* ordered Mg0.75Cd0.25O in R-3m, no. 166: LDA cell volume per atom 10.0 Å³/atom